Calculated properties

LaNiPuO6 (P-31c, trigonal); r2SCAN+U; average volume per atom: 14.2 A^3/atom
Sc5In2Si2 (Cmce, orthorhombic); DFT-r2SCAN; interband contribution to ε2 at 3 eV: 11; interband contribution to ε2 at 5 eV: 9.2
LaCuZn2Ga (Imm2, orthorhombic); DFT-r2SCAN; absorption cross section per unit volume of a small sphere in water from 400 to 700 nm: 22 μm²/μm³; absorption cross section per unit volume of a small sphere in water from 700 to 1350 nm: 5.3 μm²/μm³
barium germanate (C2/c, monoclinic); DFT-r2SCAN; elastic tensor component C11: 141 GPa; elastic tensor component C12: 62.3 GPa; elastic tensor component C13: 62.4 GPa; elastic tensor component C22: 108 GPa; elastic tensor component C23: 61.0 GPa; elastic tensor component C33: 81.2 GPa